{"formula": "Mn₂Co₄TlGa", "sg": "R-3m, rhombohedral", "case": "Li on the Mn site (Li_Mn), substitution level 1/8", "xc": "DFT-PBE", "unit-cell edge length a [angstrom]": 4.144, "unit-cell parameter c [angstrom]": 20.65, "average distance from the dopant site to its 14 nearest neighbors [angstrom]": 2.734, "change in average atomic volume [%]": 0.014}